Computed values

Formula	Symmetry	Case	Theory	Remark	Result
monoclinic HfO2	P21/c	As on O's site, on the O site with 3 Hf neighbours at a mean 2.08 Å, net spin 1 μB at charge 0 and 0 μB at charge -1	HSE06 hybrid DFT	one charge is never the lowest (negative U); the host also self-traps holes; such barriers missed their lab check, and real ones can be far lower	Marcus capture barrier (hole capture at charge -1) 1.70 eV
gas-phase ion-pair formation e⁻ + SiMe2(NHMe) → SiMe2⁻ + NHMe⁺ (rearranged) + e⁻	-	-	r²SCAN-D4//ωB97X-D3(BJ)	not checked against measurements	thermochemical threshold energy at 0 K 8.79 eV
Si(100)-(2×1), with one H on each dimer atom	-	etch step H(g) → H (on the site's neighbour Si), with none of the surface's bonds parted (the first reaction of H• near the Si-Si back bond of (*O)(*Si)(*SiH)SiH; O inserted in one of its back bonds), 1.18 nm² cell	r²SCAN+rVV10	-	length of the new Si-H bond in the product 1.55 Å
Heusler Au2ScAl	-	crystal structure from r2SCAN	r2SCAN meta-GGA	-	ballistic conductance per area (across the (001) plane) 0.689 ×10¹⁵ S/m²; ballistic conductance per area (across the (110) plane) 0.717 ×10¹⁵ S/m²; ballistic conductance per area (across the (111) plane) 0.764 ×10¹⁵ S/m²
InGaZnO4 quenched into the amorphous state at 270 K ps⁻¹	-	Zn atom (neighbours O at 1.92, 2.02, 2.02 and 2.10 Å; nearest metal Zn at 2.79 Å; 4.15 Å from the defect) at interstitial H (charge 0; as H on metal; nearest metals Zn at 1.7 Å, Ga at 2.4 Å, Zn at 2.5 Å, Ga at 2.8 Å and In at 3.0 Å)	r2SCAN meta-GGA	a learned potential made the glass; the structure isn't a minimum in HSE06; the isotropic part lacks core polarization; this form is never the stable one in HSE06	isotropic ⁶⁷Zn hyperfine coupling -4.5 MHz; principal ⁶⁷Zn hyperfine value (smallest in size) -2.2 MHz; principal ⁶⁷Zn hyperfine value (middle in size) -5.2 MHz; principal ⁶⁷Zn hyperfine value (largest in size) -6.2 MHz
a-Al2O3 slab with 7.2 surface OH per nm²	-	reaction O-H* + MoO2Cl2 → O-MoO2Cl* + HCl at a full inhibitor layer of (dimethylamino)trimethylsilane (bound by SiMe3(NMe2) + H* → SiC3H9* + C2H7N; 2.7 per nm²), less one molecule per cell,, 1.11 nm² supercell, gas pressure 10 Pa	transition-state theory on ωB97M-V//r²SCAN+rVV10	not checked against measurements; one patch of a glass that a learned potential made; the slab has a lower form; with estimated vibrations	Arrhenius activation energy of the reaction from the adsorbed state (400 °C) 0.81 eV; log10 of the rate constant of the reaction from the adsorbed state in s⁻¹ (400 °C) 7.2; log10 of the reverse rate constant in s⁻¹ (400 °C) 9.9; log10 of the reaction probability per collision (400 °C) -0.1
self-trapped holes (a peroxide at charge +2) in amorphous In-Zn oxide (In:Zn = 2:1)	-	on atoms within a few Å of an O site at the top of the valence band, originally bonded to Zn at 1.89 Å, In at 2.05 Å, Zn at 2.10 Å, In at 2.19 Å	r2SCAN meta-GGA	a learned potential made the glass; not checked against measurements, and a related check on crystals missed; one site in one model; includes a lasting rearrangement of the glass; the holes would rather be in the valence band	transition level below conduction band (+2/0) 1.05 eV; transition level above valence band (+2/0) -0.13 eV
gas-phase reaction Hf(CH3)2Cp2 + Si(O)(OSiH3)2 → Hf(OSi(OSiH3)2(cyclo[CHCHCHCHCH]))(CH3)2Cp	-	second reactant: a molecular model of a silanone, which is an Si=O; surface modeled: silica	transition-state theory with Eckart tunneling on ωB97M-V//ωB97X-D3(BJ)	not checked against measurements; overstated, as the saddle lies below the reactants	log10 of the rate constant in cm³ molecule⁻¹ s⁻¹ (100 °C, high-pressure limit) -14.9; log10 of the rate constant in cm³ molecule⁻¹ s⁻¹ (200 °C, high-pressure limit) -15.2; log10 of the rate constant in cm³ molecule⁻¹ s⁻¹ (300 °C, high-pressure limit) -15.5; log10 of the rate constant in cm³ molecule⁻¹ s⁻¹ (400 °C, high-pressure limit) -15.6
Pca2_1 Hf0.5Zr0.5O2 (011) slab in vacuum (8 cation layers)	-	c-axis polarization, alternating hafnium and zirconium planes, NH3 uptake of 1 per 37 Å² per side	r²SCAN on r²SCAN+rVV10 geometries	not checked against measurements; it may have no barrier to the lower form; sensitive to the arrangement of H; only metastable	vacuum level at the polarization's positive face minus that at its negative face -2.07 eV
molybdenum	Im-3m	atomic fluorine adsorbed on the (110) surface, unreconstructed vicinal (5 4 -1) surface, steps along [1-11], terrace width 11.5 Å, one F per 8.1 Å of step length, F at a mid-terrace site coordinated to 1 terrace Mo	DFT (PBEsol)	not checked against measurements; on a coarse k-mesh; may be a saddle	energy above its best site in the terrace's middle 0.26 eV
gaseous Ge(OEt)⁻	-	triplet, anion of: ethoxogermanium	ωB97X-D3(BJ)	-	Ge-O distance 1.892 Å
cobalt metal	P6_3/mmc	(0001) cleavage through a layer of interstitial H, 6.37 H atoms/nm² (1 per 3 primitive surface cells), charge-neutral supercell, cleaved between atomic layers 1.98 Å apart	DFT (PBEsol)	-	traction (at a rigid opening of 0.25 Å) 27.3 GPa; traction (at a rigid opening of 0.45 Å) 33.5 GPa; traction (at a rigid opening of 0.52 Å) 33.8 GPa; traction (at a rigid opening of 0.65 Å) 32.8 GPa; traction (at a rigid opening of 0.9 Å) 27.4 GPa; traction (at a rigid opening of 1.4 Å) 15.3 GPa
Os	P63/mmc	I1 stacking fault on (0001), under 2% tensile biaxial strain in the plane	PBEsol on r²SCAN geometries	not checked against measurements	fault energy 458 mJ/m²
the gas-phase dissociative ionization e⁻ + InMe2Br → InMe2 + Br⁺ + 2 e⁻	-	-	B2GP-PLYP-D3(BJ)//ωB97X-D3(BJ)	not checked against measurements	thermochemical threshold energy at 0 K 15.48 eV
zinc-blende InP	F-43m	vacancy of P, charge 0, spin 1/2, about D2d symmetry, nucleus: P with 4 In at 2.56 to 2.65 Å, 2.65 Å from the atom with the most spin, mean of 4 alike	HSE06 hybrid DFT	this charge is never the stable one; a mean over unlike nuclei or directions; the isotropic part lacks core polarization	isotropic ³¹P hyperfine coupling a -12.0 MHz; axial ³¹P hyperfine coupling b (A∥ = a + 2b) -1.96 MHz
aqueous half-reaction [MoOF3(HF)(H2O)] + e⁻ ⇌ [MoF4(OH)(H2O)]⁻	-	-	ωB97M-V/C-PCM//B3LYP-D4 with no outer waters and a literature proton hydration energy	the same calculation in ωB97M-V/SMD missed its lab check	standard reduction potential vs SHE 0.50 V
amorphous SiO2 surface with OH at an areal density of 4.1 nm⁻²	-	intact adsorbed HfCp2Cl2, coverage = 0.69/nm2	r²SCAN on r²SCAN+rVV10 geometries	one small patch, and a learned potential made the glass; the surface is metastable, as it has a lower form	shift of the vacuum level by the adsorbate (relative to the adsorbate-free surface) -0.10 eV
the reaction BH3* → BH2* + H* on Ir(111) precovered with 7.8 F per nm²	-	1.03 nm² cell	RPBE//rev-vdW-DF2	no saddle was found on the path	energy of the proposed path's top above the adsorbed reactant 0.28 eV; energy of the proposed path's top above the separately adsorbed products 0.08 eV
cyclo[C(CH3)(SiH)CHCHCHCH] adsorbed on Sc/Si-terminated ScSi(010) (axes c < a < b)	-	-	optB88-vdW//rev-vdW-DF2	the same calculation in rev-vdW-DF2 missed its lab check; the program warned about an electronic state	formation energy (against CH4(g), SiH4(g) and H2(g)) 4.99 eV
amorphous oxide with a metal composition of In:Ga:Zn = 1:2:1	-	O atom (neighbours Ga at 1.83 Å (which has 4 O), Ga at 1.90 Å (4 O), Zn at 2.08 Å (4 O); 2.48 Å from the defect) at an O vacancy (charge +2; the missing O was bonded to 1 In, 2 Ga and 1 Zn; nearest metals Ga at 2.4 Å, Zn at 2.5 Å, In at 2.5 Å, Ga at 2.8 Å and Ga at 3.6 Å)	HSE06 ΔSCF on r²SCAN geometries	not checked against measurements; a learned potential made the glass; without the cell's charged background, about 0.2 eV higher per unit of positive charge	core-level O 1s binding-energy shift (relative to its element's mean in the defect-free film) 0.46 eV
monoclinic gallium sesquioxide	-	Ge_Ga-Va_O pair, charge +1, on the O site with 3 Ga at 1.84 to 1.94 Å and the Ga site with 4 O at 1.84 to 1.87 Å, atom: Ga with 3 O at 1.84 to 1.87 Å and 1 Ge at 2.58 Å, 1.7 Å from the defect	PBEsol ΔSCF on r²SCAN geometries	such values missed their lab check, which had only other elements	core-level Ga 2p binding-energy shift (relative to the same site in the perfect crystal) 0.38 eV; core-level Ga 2p binding-energy shift (relative to the mean over Ga's sites in the perfect crystal) 0.45 eV
Li2PdAl	F-43m	crystal structure from r2SCAN	HSE06 + Boltzmann transport with a constant mean free path	the same calculation in r2SCAN missed its lab check; the mean Hall coefficient's sign depends on the scattering that is assumed	ordinary weak-field Hall coefficient at 295 K (negative if electron-like) -0.042 ×10⁻¹⁰ m³/C
gaseous TeCl(OEt)	-	name: chloro(ethoxo)tellurium	ωB97M-V//ωB97X-D3(BJ)	-	Te 5p share of the orbital emptied by vertical ionization 82 %; Cl 3p share of the orbital emptied by vertical ionization 11 %; O 2p share of the orbital emptied by vertical ionization 4 %; root-mean-square radius of the orbital emptied by vertical ionization 1.7 Å
a 4-layer stack of WS2 in AbA CaC BcB CbC stacking	-	sites lettered from the bottom, anions in capitals	rev-vdW-DF2	not checked against measurements	theoretical band gap 1.10 eV